Simulation summary

We ran r2SCAN shifted to the HSE06 gap on InCuSb2S5 (Cmc21, no. 36) and found that its static refractive index n(0) is 3.27, its high-frequency relative permittivity is 10.7, its n(589 nm) is 4.11, its Δn (long-wavelength limit) is 0.395, its birefringence Δn at 589 nm is 0.508 and its energy at which direct absorption first reaches 1 per micrometre is 1.85 eV.
When RbPdAlF6 (Pnma) is calculated with r2SCAN shifted to the HSE06 gap, the static refractive index n(0) is 1.50, the high-frequency relative permittivity is 2.24, the n(589 nm) is 1.51, the Δn (long-wavelength limit) is 0.033, the birefringence Δn at 589 nm is 0.043 and the νd is 44.
When CsLaSe2O6 (C2/c, no. 15) is calculated with r2SCAN shifted to the HSE06 gap, the static refractive index n(0) is 1.80, the high-frequency relative permittivity is 3.24, the n(589 nm) is 1.83, the Δn (long-wavelength limit) is 0.102, the birefringence Δn at 589 nm is 0.110 and the νd is 39.
When Au2AgF12 (P-1, no. 2) is calculated with r2SCAN+rVV10 shifted to the HSE06 gap, the static refractive index n(0) is 1.94, the high-frequency relative permittivity is 3.77, the n(589 nm) is 2.07, the Δn (long-wavelength limit) is 0.101, the birefringence Δn at 589 nm is 0.165 and the energy at which direct absorption first reaches 1 per micrometre is 2.46 eV.
We ran r2SCAN+U shifted to the HSE06 gap on CoGaF5 (C2/c) and found that its static refractive index n(0) is 1.49, its high-frequency relative permittivity is 2.22, its n(589 nm) is 1.50, its Δn (long-wavelength limit) is 0.014, its birefringence Δn at 589 nm is 0.015 and its νd is 74.
We ran r2SCAN+U shifted to the HSE06 gap on CeNaFr2F6 (Fm-3m, no. 225) and found that its static refractive index n(0) is 1.54, its high-frequency relative permittivity is 2.36, its n(589 nm) is 1.55, its νd is 80, its energy at which direct absorption first reaches 1 per micrometre is 5.63 eV and its theoretical absorption threshold measured from the band-gap energy is 1.53 eV.
We ran r2SCAN+U shifted to the HSE06 gap on MnAl2Sb2P6O24 (R-3, no. 148) and found that its static refractive index n(0) is 1.64, its high-frequency relative permittivity is 2.70, its n(589 nm) is 1.66, its Δn (long-wavelength limit) is 0.006, its birefringence Δn at 589 nm is 0.006 and its νd is 61.
When CsLiTiSe3 (Cmcm) is calculated with r2SCAN+rVV10 shifted to the HSE06 gap, the static refractive index n(0) is 2.54, the high-frequency relative permittivity is 6.45, the n(589 nm) is 3.40, the Δn (long-wavelength limit) is 0.275, the birefringence Δn at 589 nm is 1.469 and the energy at which direct absorption first reaches 1 per micrometre is 2.02 eV.
When Y2Pt2S7 (Fd-3m) is calculated with r2SCAN shifted to the HSE06 gap, the static refractive index n(0) is 3.40, the high-frequency relative permittivity is 11.6, the n(589 nm) is 3.68, the energy at which direct absorption first reaches 1 per micrometre is 1.22 eV, the theoretical absorption threshold measured from the band-gap energy is 0.16 eV and the energy at which direct absorption first reaches 10 per micrometre is 1.84 eV.
We ran r2SCAN shifted to the HSE06 gap on Dy2Hf2Mo7O28 (C2/c) and found that its static refractive index n(0) is 1.93, its high-frequency relative permittivity is 3.72, its n(589 nm) is 1.98, its Δn (long-wavelength limit) is 0.019, its birefringence Δn at 589 nm is 0.020 and its νd is 28.
When LaSeF (P63/mmc, no. 194) is calculated with r2SCAN+rVV10 shifted to the HSE06 gap, the static refractive index n(0) is 2.20, the high-frequency relative permittivity is 4.86, the n(589 nm) is 2.33, the Δn (long-wavelength limit) is 0.123, the birefringence Δn at 589 nm is 0.139 and the νd is 12.
We ran r2SCAN+U shifted to the HSE06 gap on Ba2CuMgFe2F14 (C2/c) and found that its static refractive index n(0) is 1.50, its high-frequency relative permittivity is 2.26, its n(589 nm) is 1.51, its Δn (long-wavelength limit) is 0.012, its birefringence Δn at 589 nm is 0.013 and its νd is 84.